According to r²SCAN, MnBr2 in P-3m1, no. 164 has a ΔE_f of -1.24 eV/atom. Experimentally, it has a formation enthalpy of -384.9 kJ/mol, or -1.33 eV/atom (hexagonal, 298 K).